Calculated properties

With r²SCAN+rVV10, we obtain for the Hg2SiF5(100) surface (space group P2_1/m, No. 11) (remark: perhaps lowered by a distortion) a specific surface energy of 0.24 J/m2.
With Boltzmann equation in r²SCAN+U, we obtain for CaCu(SeO3)2 (space group C2/c) (remark: without scattering by spins) a lattice thermal conductivity anisotropy κ_max/κ_min at 300 K (r2SCAN+U) of 2.11, a r2SCAN+U phonon thermal conductivity at 300 K in the direction of poorest heat conduction of 2.21 W/mK and an orientation-averaged phonon thermal conductivity at T = 300 K from r²SCAN+U Boltzmann transport calculations of 3.45 W/mK.
With PBEsol+U, on the structure from r²SCAN+U, we obtain for WO2F (space group C2/c) an electronic contribution to the dielectric constant of 5.59.
With r²SCAN, we obtain for Pb4SnS5 (space group R-3m, No. 166) a net spin moment of 0.00 μB/atom.